{"formula": "ML GeSe (structure type: SnS)", "case": "at -2% strain along the armchair axis with the other axis held, uniform polarization reversal at fixed lattice", "xc": "LDA", "remark": "not checked against measurements", "switching barrier [meV per 4-atom cell]": 4.16}
{"formula": "an SnS-type monolayer of SnS", "case": "at -2% strain along the zigzag axis with the other axis held, uniform polarization reversal at fixed lattice", "xc": "LDA", "remark": "not checked against measurements", "switching barrier [meV per 4-atom cell]": 1.08}
{"formula": "ML SnSe (structure type: SnS)", "case": "at +4% strain along the zigzag axis with the other axis held, uniform polarization reversal at fixed lattice", "xc": "r2SCAN", "remark": "not checked against measurements", "switching barrier [meV per 4-atom cell]": 107.20}
{"formula": "an SnS-type monolayer of SnTe", "case": "at -2% biaxial strain, uniform polarization reversal at fixed lattice", "xc": "r2SCAN", "remark": "not checked against measurements", "switching barrier [meV per 4-atom cell]": 10.72}